Simulation summary

Q: What does LAK on r2SCAN geometries give for an O atom (bonded to 3 In; 2.91 Å from the defect) at interstitial H (charge -1; as H on metal; nearest metals In at 1.9 Å, In at 2.7 Å, In at 2.9 Å, In at 3.1 Å and In at 3.2 Å) in non-crystalline In2O3 (remark: such values missed their lab check; a learned potential made the glass; usually not the lowest form at this charge)?
A: The nuclear quadrupole coupling constant C_Q of ¹⁷O is 5.38 MHz.

Q: What does LAK on r2SCAN geometries give for an O atom (bonded to 2 In, 1 Ga and 1 Zn; 3.35 Å from the defect) at interstitial H (charge -1; as a hydroxyl; nearest metals In at 2.7 Å, Zn at 2.7 Å, Zn at 2.7 Å, Ga at 2.9 Å and Zn at 3.0 Å) in In-Ga-Zn oxide (amorphous, 2:1:2 metal atomic ratio) (remark: such values missed their lab check; a learned potential made the glass; metals trap two of the electrons, and in HSE06 such forms are almost never as stable as charge +1; includes a lasting rearrangement of the glass)?
A: The nuclear quadrupole coupling constant C_Q of ¹⁷O is -2.89 MHz.

Task: estimate the HSE06 on r2SCAN geometries result for an O atom (bonded to 2 In and 2 Zn at 2.01 to 2.10 Å) in a-In-Zn-O (cation ratio In:Zn = 2:1) (defect-free, quenched sample 5) (remark: such values missed their lab check; a learned potential made the glass).
Answer: nuclear quadrupole coupling constant C_Q of ¹⁷O 2.42 MHz

Q: What does r²SCAN give for an O atom (bonded to 3 Ga; 2.67 Å from the defect) at an O vacancy with one H 3.0 Å away (charge -1; as H on metal; the missing O was bonded to 3 Ga; the metals nearest to the vacant site are Ga at 1.5 Å, Ga at 1.8 Å, Ga at 2.3 Å, Ga at 3.2 Å and Ga at 3.5 Å) in non-crystalline Ga2O3 (remark: such values missed their lab check; a learned potential made the glass; metals trap two of the electrons)?
A: The nuclear quadrupole coupling constant C_Q of ¹⁷O is 6.60 MHz and the ηQ is 0.39.

Q: What does HSE06 on r2SCAN geometries give for an O atom (bonded to 1 Ga and 2 Zn; to 2 Ga and 1 Zn without the defect; 3.11 Å from the defect) at an O vacancy (charge +2; the missing O was bonded to 1 Ga and 2 Zn; nearest metals Zn at 2.5 Å, Zn at 2.5 Å, Ga at 2.8 Å, Ga at 3.1 Å and Ga at 3.4 Å) in a-Ga-Zn-O (cation ratio Ga:Zn = 1:1) (remark: such values missed their lab check; a learned potential made the glass; includes a lasting rearrangement of the glass)?
A: The nuclear quadrupole coupling constant C_Q of ¹⁷O is 5.73 MHz.

Q: What does r²SCAN give for an O atom (bonded to 2 In, 1 Ga and 1 Zn; 3.40 Å from the defect) at an O vacancy with one H 2.0 Å away (charge -1; as H on metal; the missing O was bonded to 1 In, 1 Ga and 1 Zn; the metals nearest to the vacant site are Zn at 1.6 Å, Ga at 1.7 Å, In at 2.3 Å, Zn at 3.4 Å and In at 3.4 Å) in In-Ga-Zn oxide (amorphous, 5:1:6 metal atomic ratio) (remark: such values missed their lab check; a learned potential made the glass; it may ionize in a larger cell; metals trap two of the electrons, and in HSE06 such forms are almost never as stable as charge +1)?
A: The nuclear quadrupole coupling constant C_Q of ¹⁷O is 2.27 MHz and the ηQ is 0.12.

Q: What does LAK on r2SCAN geometries give for an O atom (bonded to 3 Ga; 3.37 Å from the defect) at an O vacancy (charge 0; the missing O was bonded to 3 Ga; nearest metals Ga at 1.4 Å, Ga at 1.6 Å, Ga at 2.6 Å, Ga at 3.3 Å and Ga at 3.3 Å) in a-Ga-Zn-O (cation ratio Ga:Zn = 5:1) (remark: such values missed their lab check; a learned potential made the glass; includes a lasting rearrangement of the glass)?
A: The nuclear quadrupole coupling constant C_Q of ¹⁷O is 6.28 MHz.

Q: What does r²SCAN give for an O atom (bonded to 2 In and 1 Ga at 1.83 to 2.14 Å) in a-In-Ga-O (cation ratio In:Ga = 1:2) (defect-free, quenched sample 4) (remark: such values missed their lab check; a learned potential made the glass)?
A: The nuclear quadrupole coupling constant C_Q of ¹⁷O is 6.60 MHz and the ηQ is 0.36.